Calculated properties

## V_Si near the SiO<sub>2</sub>/Si(111) interface, Si side of interface 2, 4.7 Å in, site bound to 4 Si
HSE06 hybrid DFT results
remark: one site in one model; this method missed its lab check
(0/-1) charge transition level above the Si VBM: 0.86 eV
thermodynamic transition level (0/-1), energy below the conduction band minimum of Si: 0.27 eV
thermodynamic transition level ε(0/-1) relative to the valence band maximum of amorphous SiO<sub>2</sub>: 4.50 eV
depth of the (0/-1) defect level below the conduction band edge of amorphous SiO<sub>2</sub>: 2.97 eV